With AM05, we obtain for LiAlSe2 (P-3m1, No. 164) an effective mass of electrons of 0.36 m₀.
Calculations on NaLi2As (Fm-3m, No. 225) with MS2 yield an effective mass of electrons of 0.30 m₀.
With SG4, we obtain for BeCd2ZnTe4 (R3m, No. 160) an effective mass of electrons of 0.09 m₀.
Calculations on SrZn2P2 (P-3m1, No. 164) with LDA yield an effective mass of electrons of 0.32 m₀.
With vdW-DF2, we obtain for Cs2ZrCl4Br2 (C2/m, No. 12) (remark: doubtful) an effective mass of electrons of 2.61 m₀.
Calculations on ordered Sc2Se2Te0.5S0.5 (C2/m, No. 12) with WC yield an effective mass of electrons of 0.46 m₀.
With PBEsol, we obtain for YPdP (F-43m, No. 216) (remark: doubtful) an effective mass of electrons of 0.40 m₀.
With PBEsol, we obtain for BiAlF6 (R-3, No. 148) an effective mass of electrons of 0.97 m₀.
With PBEsol, we obtain for RbGeSbI6 (P312, No. 149) an effective mass of electrons of 0.52 m₀.
With TASK, we obtain for Hf2ZrS4Se2 (P3m1) an effective mass of electrons of 0.65 m₀.
With HSE06+D3(BJ), we obtain for CaCdF2Cl2 (P2/m, No. 10) (remark: doubtful: this method may have relaxed the cell to another structure than the given one) an effective mass of electrons of 0.46 m₀.
With PBEsol, we obtain for SrZnOTe (Cmc21, No. 36) an effective mass of electrons of 0.19 m₀.
Calculations on Mg4AsPN6 (Cm, No. 8) with r²SCAN yield an effective mass of electrons of 0.34 m₀.
Calculations on Mg3CdSSeTe2 (Cm) with HSE06 yield an effective mass of electrons of 0.22 m₀.
With r2SCAN+rVV10, we obtain for ordered GaSi0.25Ge0.75Te (Cm, No. 8) (remark: doubtful) an effective mass of electrons of 0.23 m₀.
Calculations on ordered ZnGe0.5Si0.5N2 (I-42m, No. 121) with TM yield an effective mass of electrons of 0.24 m₀.
Calculations on Ca2Br3F (Pn-3m) with PBEsol yield an effective mass of electrons of 0.61 m₀.
With r²SCAN, we obtain for ordered Sn0.5Ge0.5Te1.25Se0.75 (P1, No. 1) (remark: doubtful: it relaxed to a cell whose proportions differ from the given one's by over 8%) an effective mass of electrons of 0.14 m₀.
Calculations on PbSb2O6 (C2/m, No. 12) with HSE06 yield an effective mass of electrons of 0.47 m₀.
Calculations on YAl2GaN4 (Pm, No. 6) with PBEsol yield an effective mass of electrons of 0.26 m₀.
With HLE16, we obtain for BaSrAgBi (F-43m, No. 216) (remark: doubtful: the gap is so narrow that the bands may be inverted) an effective mass of electrons of 0.18 m₀.
Calculations on Rb4AuBr3 (Cmmm, No. 65) with r²SCAN (remark: doubtful) yield an effective mass of electrons of 0.85 m₀.
With PBEsol, we obtain for BeHg2S3 (Imm2, No. 44) an effective mass of electrons of 0.10 m₀.
Calculations on AsSbSeTe2 (C2/m, No. 12) with r2SCAN+D3(BJ) yield an effective mass of electrons of 0.10 m₀.